orthorhombic MgFeO₂ (space group Pmmm, no. 47), +1% biaxial strain parallel to (001) by DFT (PBE) (remark: doubtful) → mean density of states in a window of roughly ±0.4 eV centred on EF 0.642 states/eV per atom
trigonal Au₅Ag₆Sb₃ (space group P3m1, no. 156) by PBE+D3(BJ) (remark: doubtful) → mean density of states in a window of roughly ±0.4 eV centred on EF 0.331 states/eV per atom